First-principles data

Crystal	Case	Method	Remark	ΔW$_{sep}$ per solute atom (Rice-Wang), as-cleaved solute site, negative for embrittlement [eV]
Bi-doped Σ5 (310)[001] symmetric tilt grain boundary of bcc Mo	0.78 nm² per solute atom	RPBE	only its sign in r2SCAN was checked against measurements	-3.27